Calculated properties

Si(CH3)(N(CH3)2) adsorbed on Mo(110) was studied in rev-vdW-DF2, where its closest Si(ads)–Mo(surf) contact equals 2.55 Å, its closest N(ads)–Mo(surf) contact equals 2.26 Å, its adsorbate C–Si bond length equals 1.90 Å, its adsorbate Si–N bond length equals 1.89 Å and its adsorbate N–C bond length equals 1.48 Å.